First-principles data

Tb11Ni4In9(100) slab (Cmmm), spin-unpolarized; r²SCAN; γ_surf 1.23 J m-2
K3NaH4 (Pm-3m); r²SCAN; ΔEf -0.25 eV atom⁻¹